Calculations on Pd5IrSi3 (I-4m2, no. 119) with BEEF-vdW yield a formation enthalpy of -0.57 eV atom⁻¹.
With GGA-PBEsol, we obtain for PtCr (Pmma, no. 51) a magnetic moment of 0.00 μB/atom.
With AM05, we obtain for Ca2TlKBr6 (R3, no. 146) (with the lattice vectors of KTlPb2Br6) an effective mass of electrons of 0.83 m0.
Calculations on NbTaGe (I4/mmm) with GGA-PBEsol yield a mean atomic volume of 17.0 Å³ per atom.
Calculations on Pd2PtLi (P4/mmm, no. 123) with PET-OMat-S (machine-learned potential) yield a formation enthalpy of -0.32 eV atom⁻¹.
With HSE, we obtain for Al5PdTb (P4/mmm, no. 123) a lowest zone-centre optic mode frequency (negative when imaginary) of 124.3 cm⁻¹.
With PBE0, we obtain for ZrSiO4 (Cmmm) a calculated minimum direct energy gap of 3.677 eV.
With HSE12s+SOC, we obtain for Sr4Au3Sb (I4/mmm) (+1% biaxial strain in the (001) plane) an electronic DOS in a window of about ±0.2 eV centered on the Fermi energy of 0.434 states/eV per atom, a strain energy per atom of 1.631 meV/atom and a mean biaxial stress (tension positive) of 0.804 GPa.